DFT results

formula	symmetry	system	functional	density of electronic states g(E) within roughly 0.4 eV on either side of the Fermi level [states/eV per atom]
Y3Ag2Al	#164	neutral Al on the Y site (next to 5 Ag, 3 Al and 6 Y), 36-atom simulation cell	PBEsol	0.786